Calculated properties

| formula | space group | theory | result |
|---|---|---|---|
| aluminum monoselenide | C2/m, #12 | r²SCAN+rVV10 | electron mass within layers 0.80 m_e; electron density of states mass 2.1 m_e; effective density of conduction states at 300 K 7.4e+19 per cm³; distance to the next conduction band 0.03 eV; hole mass 1.2 m_e; hole mass within layers 1.7 m_e |
| Ti5ZnAl3 | P63/mcm, #193 | r2SCAN | elastic constant (C11) 250 GPa; elastic constant (C12) 69.5 GPa; elastic constant (C13) 40.5 GPa; elastic constant (C33) 251 GPa; elastic constant (C44) 69.6 GPa |
| BaCe2CuS5 | I4/mcm, #140 | r2SCAN | energy above hull 0.0 meV/atom; cohesive energy 5.20 eV/atom; density 5.25 g/cm³ |
| TlGaPaCl6 | P-31c, #163 | r²SCAN+rVV10 | electron density of states mass 15 m_e; effective density of conduction states at 300 K 1.5e+21 per cm³; distance to the next conduction band of its spin 0.00 eV; distance to the conduction bottom of the other spin 0.36 eV; hole density of states mass 22 m_e; effective density of valence states at 300 K 2.6e+21 per cm³ |